First-principles data

trigonal Au5Mo in No. 164
functional: DFT (PBE)
remark: doubtful: the cell and its end members may not have kept one structure
mixing energy relative to Mo and Au in the Im-3m structure: 268.3 meV per atom

trigonal ordered GaSe0.5S0.5 in No. 156, substitutional bromine on the sulfur site (BrS) (site 4 of 4), substituted fraction x = 1/12
functional: PBE+D3(BJ)
lattice parameter a: 3.708 angstrom
doped-site bond distance d_avg, averaged over the 3 nearest neighbours: 2.668 angstrom
ΔV_atom/V_atom: 0.898 %

(110)-oriented CsCl-type AuY surface, 10.2 Å thick film
functional: DFT (PBE)
E_vac − EF: 3.33 eV

trigonal ordered Sn0.25Ge0.625Si0.125 in No. 156, substitutional indium on the tin site (InSn) (next to 1 Ge and 3 Si), In doping level: 25%
functional: DFT (r2SCAN)
lattice parameter a: 4.127 angstrom
unit-cell edge length c: 13.77 angstrom
doped-site bond distance d_avg, averaged over the 4 nearest neighbours: 2.611 angstrom
ΔV_atom/V_atom: -0.114 %

AlB2-type niobium diboride
functional: DFT (PBEsol)
calculated bandgap energy: 0.00 eV
experiment: band gap 0 eV (AlB2 type, a metal, no gap)

GaTe in R3m, sheet, 2 layers
functional: HSE06@PBE
remark: doubtful
ionisation energy: 5.13 eV
experiment: GaTe (C2/m): ionisation energy 4.95 eV

pyrite-type platinum diantimonide, neutral antimony self-interstitial (Sb_i), supercell size: 48 atoms, chemical potential limit: Sb-rich
functional: DFT (r2SCAN)
energy of formation: 4.58 eV

Na5LiC6 in Imm2, (010) surface, 6.1 Å film
functional: WC
calculated min. direct gap: 3.680 eV

(110)-oriented tetragonal niobium arsenide surface in No. 109, 4.9 Å thick film
functional: DFT (LDA)
E_vac − EF: 4.91 eV

monoclinic AlSc2N3 in No. 12
functional: LAK
effective mass of electrons: 0.37 m_0

(001)-oriented orthorhombic InSc2N3 surface in No. 71, 4.8 Å thick film
functional: DFT (LDA)
E_vac − EF: 4.03 eV

rhombohedral InYSSe2 in No. 160, atomically thin sheet, 3-layer stack
functional: GLLB-SC
directionally averaged hole effective mass (harmonic mean): 0.700 m_0